- CH<sub>2</sub>NH on Si-terminated HfSi(210) (b < c < a setting): rev-vdW-DF2 zero-point energy change on adsorption 0.07 eV, net Bader charge on the adsorbate -1.24 e, work function change on adsorption (one adsorbate per 1.07 nm²) -0.31 eV, highest harmonic wavenumber of the adsorbate 3308 cm-1
- gaseous Ir(acac), name: (acetylacetonato)iridium: binary-encounter-Bethe (BEB) theory on Hartree-Fock orbitals with an ωB97M-V threshold (remark: not checked against measurements; Hartree-Fock's electronic state may differ from DFT's) peak total electron-impact ionization cross section 21.4 Å², electron energy at the peak of the ionization cross section 77 eV
- orthorhombic Ga2 Lu1 Ni1 [Cmcm], r2SCAN structure, axes a < c < b: r2SCAN + SOC + Boltzmann transport with a constant relaxation time (remark: the same calculation in r2SCAN missed its lab check on Hall coefficients for a constant mean free path) ordinary weak-field Hall coefficient at 295 K (negative if electron-like) (field along a) 1.38 ×10⁻¹⁰ m³/C, ordinary weak-field Hall coefficient at 295 K (negative if electron-like) (field along b) 5.19 ×10⁻¹⁰ m³/C, ordinary weak-field Hall coefficient at 295 K (negative if electron-like) (field along c) 3.77 ×10⁻¹⁰ m³/C, ordinary weak-field Hall coefficient at 295 K (negative if electron-like) (averaged over directions) 3.45 ×10⁻¹⁰ m³/C
- monoclinic indium gallium zinc oxide [P2/m], Zn<sub>Ga</sub>-Sn<sub>In</sub>, Ga and Zn ordered in rows, charge +1, spin 1/2, on the In site with 6 O at a mean 2.19 Å, about Cs symmetry, nucleus: In with 6 O at 2.15 to 2.25 Å, 3.14 Å from the atom with the most spin: HSE06 quadrupole coupling eQVzz/h of ¹¹⁵In 193 MHz, field-gradient asymmetry η 0.51, net spin on the atom (in its Voronoi cell) -0.002 electrons, net s spin on the atom (in its PAW sphere) -0.001 electrons, net p spin on the atom (in its PAW sphere) -0.001 electrons
- aqueous SiF<sub>3</sub>-OSi(NH<sub>2</sub>)<sub>3</sub> + HF + H<sub>3</sub>O⁺ reaction (Si–O cleavage, silicon oxynitride cluster model), 3 further explicit waters, etchant at 1 mol/L, its parts already together, associative path: ωB97M-V/C-PCM//B3LYP-D4 (remark: this method missed its lab check) Gibbs energy of the fourth transition state relative to the separated reactants (Si-O breaks and H transfer, 25 °C) -31.2 kJ/mol, Gibbs energy of the product complex relative to the separated reactants (25 °C) -56.1 kJ/mol
- cubic molybdenum [Im-3m], B<sub>i</sub>: r2SCAN (remark: not checked against measurements) formation energy relative to that of B's most stable site 0.00 eV
- single Ru atom adsorbed on a pseudomorphic Co bilayer on Cu(111): transition-state theory on PBEsol (remark: not checked against measurements; the added element's arrangement is assumed; only a scale, as the barrier is under 3 kT) rate per path of hopping in the easiest direction (250 °C) 1.6e+11 s⁻¹, rate per path of hopping in the easiest direction (400 °C) 2.9e+11 s⁻¹
- gas-phase dissociative ionization e⁻ + Ta(NEt)I3 → Ta(NEt)I2⁺ + I + 2 e⁻: PBE0-D3(BJ)//ωB97X-D3(BJ) (remark: not checked against measurements) thermochemical threshold energy at 0 K 10.89 eV
- adlayer of OH on the Si termination of Mo<sub>3</sub>Si(110), 1.35 nm² cell: rev-vdW-DF2 (remark: not checked against measurements; the surface itself rearranges) mean formation energy per adsorbate (11.8 per nm², against H2O(g) and H2(g)) -0.85 eV, mean formation energy per adsorbate (14.8 per nm², against H2O(g) and H2(g)) -0.75 eV, mean formation energy per adsorbate (20.7 per nm², against H2O(g) and H2(g)) -0.57 eV
- tetragonal moly disilicide [I4/mmm], vacancy-mediated Ni diffusion, on Mo's site, paired with a vacancy of Mo: r2SCAN (remark: not checked against measurements; may not be converged with the cell's size) solute-vacancy binding energy (positive if they attract) 0.24 eV
- O interstitial in amorphous In-Ga-Zn-O (In:Ga:Zn = 3:2:1), at a site where it rests at charge 0 as a peroxide ion, with O bonded to In at 2.11 Å, In at 2.34 Å, In at 2.56 Å, and O bonded to In at 2.17 Å, In at 2.26 Å, In at 2.31 Å, Fermi level at the conduction band minimum, against ½O2: r2SCAN (remark: a learned potential made the glass; not checked against measurements, and a related check on crystals missed; a single hole may be bound too weakly; one site in one model; includes a lasting rearrangement of the glass) formation energy (charge -1) 0.26 eV
- bare monoclinic HfO<sub>2</sub>(-111) substrate, ordered monolayer of the thiol C11H24OS (R-SH → RS* + H*, R = 11-hydroxyundecyl, H* on a surface anion): optB88-vdW on rev-vdW-DF2 geometries (remark: not checked against measurements; a small difference, which magnifies errors; at one density or more, protons moved, so the layer isn't quite the equation's product) reaction energy per added molecule (on going from 2.29 to 4.58 per nm², negative if favourable) -2.3 eV